Computed values

monoclinic La$_2$YLuO$_6$ in #14, neutral yttrium-site vacancy, 40-site supercell; r2SCAN; total spin moment per cell 3 μB; max. atomic spin moment m$_s$ 0.390 μB
double perovskite Cs2NaSbCl6, neutral V_Sb defect, 40-atom supercell, referenced to the pure elements; SevenNet-0 (machine-learned potential); energy of formation 3.55 eV
trigonal ZrPtSe$_2$Te$_2$ in #156, neutral selenium-site vacancy (site 3 of 4), 36-site supercell, all Δμ = 0 relative to the elemental phases; optB88-vdW (remark: doubtful: it includes the strain energy of another functional's geometry); energy of formation 3.27 eV
Ag4TeO4S in P213, C substituting for S, 1 in 4; HSE06 (remark: doubtful: it includes the strain energy of another functional's geometry); substitutional energy 5.48 eV
NiAg2Cu5 in R3m, Cd substituting for Ag (next to 6 Ag and 6 Cu), 12.5% Cd; PBEsol; D(E) averaged from about 0.4 eV below to about 0.4 eV above E$_F$ 0.479 states/eV per atom
trigonal WHf$_2$S$_6$ in #162; PBEsol; D(E) averaged from about 0.4 eV below to about 0.4 eV above E$_F$ 0.545 states/eV per atom
hexagonal Y$_6$RuGa$_2$ in #189; r2SCAN; heat of formation -0.47 eV atom⁻¹
GaAl3Sb2As2 in Amm2; PBEsol (remark: doubtful); electron band mass 0.07 m_e
BiAt in C2/m, Pb substituting for Bi (5-fold site), 1 in 12; rVV10 (remark: doubtful); total spin moment per cell 0.496 μB; max. atomic spin moment m$_s$ 0.123 μB
corundum-type Ga$_2$O$_3$, hafnium-for-gallium substitution, x_Hf = 25%; vdW-DF-C09 (remark: doubtful); total spin moment per cell 0.316 μB; max. atomic spin moment m$_s$ 0.133 μB
Ni3Cu4 in I4/mmm, neutral H interstitial, 35-atom cell; PBEsol; D(E) averaged from about 0.4 eV below to about 0.4 eV above E$_F$ 0.986 states/eV per atom; spin polarization around the Fermi energy -16.15 %; total spin moment per cell 2.808 μB; max. atomic spin moment m$_s$ 0.344 μB
Hf2TaSe3Te3 in Cm; r2SCAN+D3(BJ)-ATM+SOC (remark: doubtful: it includes the strain energy of another functional's geometry); heat of formation -1.02 eV atom⁻¹